{"formula": "amorphous multicomponent oxide with In, Ga and Zn cations in a mole ratio of 1:4:1", "case": "O atom (bonded to 1 In and 2 Ga; 3.69 Å from the defect) at interstitial H (charge -1; as a hydroxyl; nearest metals Ga at 2.4 Å, Ga at 2.5 Å, Ga at 2.9 Å, In at 3.1 Å and Ga at 3.3 Å)", "xc": "HSE06 on r²SCAN geometries", "remark": "such values missed their lab check; a learned potential made the glass; metals trap two of the electrons, and in HSE06 such forms are almost never as stable as charge +1", "¹⁷O quadrupolar coupling constant C_Q [MHz]": 5.59}
{"formula": "reactant complex (RC) for the insertion reaction NbBr5 + SiF2 → Nb(SiBrF2)Br4 in the gas phase", "case": "in the singlet electronic state", "xc": "PBE0-D3(BJ)//ωB97X-D3(BJ)", "remark": "not checked against measurements", "ΔH(298 K) relative to separated reactants [kJ/mol]": -35.9}
{"formula": "a bilayer of α-In2Se3-type In2S3 (fourfold side down) sliding from AbBcA BaAcB to AbBcA CbBaC stacking", "case": "sites lettered from the bottom, anions in capitals", "xc": "DFT (LDA)", "remark": "not checked against measurements; rough, as the gap is nearly or fully closed; a layer's own planes slip at some shifts, so it may keep its form only by symmetry", "change in the electrostatic potential discontinuity, top-side minus bottom-side vacuum [mV]": -2.7, "switchable 2D polarisation (half the magnitude of the change in vertical dipole per unit area) [pC/m]": 0.012, "peak interlayer shear stress (out of AbBcA BaAcB stacking) [MPa]": 366}
{"formula": "the gas-phase dissociative electron attachment e⁻ + Ga(O2CH)2 → Ga(O2CH) + O2CH⁻", "xc": "r²SCAN-D4//ωB97X-D3(BJ)", "remark": "not checked against measurements", "0 K thermochemical threshold energy [eV]": -0.88}
{"formula": "gas-phase reaction HfCpCl3 + SiH(NH2)3 → HfHCpCl2 + SiCl(NH2)3", "case": "second reactant: a molecular model of a hydride on nitride; surface modeled: silicon nitride", "xc": "r²SCAN-D4//ωB97X-D3(BJ)", "remark": "not checked against measurements; the saddle lies below the separated products; another of the model's groups binds in the highest saddle, which may lie too low", "singlet TS enthalpy relative to isolated reactants (T = 298 K) [kJ/mol]": 17.0}
{"formula": "one Cr atom on free-standing monolayer 1T-SnS2 with one S vacancy in the upper face", "xc": "HSE06+rVV10 on r²SCAN+rVV10 geometries", "remark": "not checked against measurements; a lower state that displaces an atom of the sheet isn't counted", "penetration barrier through the sheet from the most stable site [eV]": 2.25}
{"formula": "InGaZnO4 (amorphous)", "case": "O atom (bonded to 1 In and 3 Zn; 3.63 Å from the defect) at interstitial H (charge +1; as a hydroxyl; nearest metals Ga at 2.4 Å, In at 2.5 Å, In at 2.7 Å, In at 2.9 Å and In at 3.0 Å)", "xc": "LAK on r²SCAN geometries", "remark": "such values missed their lab check; a learned potential made the glass; the sign means little, as η is near 1", "¹⁷O quadrupolar coupling constant C_Q [MHz]": -2.28}
{"formula": "the reaction HCOO* → CO2* + H* on Mo(321)", "xc": "r²SCAN+rVV10//rev-vdW-DF2", "remark": "not checked against measurements", "reaction energy at infinite separation of the adsorbed species [eV]": -0.53}